First-principles data

crystal  space group  system  theory  surface energy [J/m2]
Pd3Zn2Al2 intermetallic  R-3m, No. 166  (0001) facet, film thickness 6.8 Å  MACE-MPA-0 (machine-learned potential)  1.02